Simulation summary

[r2SCAN meta-GGA] Pd at the Σ11 (332)[1-10] symmetric tilt grain boundary in bcc Mo, solute at the most compressed Mo site of the GB, 1 atom per 0.93 nm² (remark: this method missed its lab check): segregation energy ΔE_seg from a bulk Mo substitutional site (negative if bound) = 0.20 eV